Computed values

We ran r2SCAN+U on V4FeO12 (P1) and found that its m*h,∥c is 2.3 m₀ and its hole effective mass mh* at 13° from [010] is 28 m₀.
When Cs2SiSe3 (C2/m) is calculated with r2SCAN+rVV10, the band gap pressure coefficient is 33.3 meV/GPa, the calculated dE_g/d ln V is -0.52 eV, the calculated volume deformation potential of the minimum direct band gap is -0.94 eV and the bulk modulus is 15.7 GPa.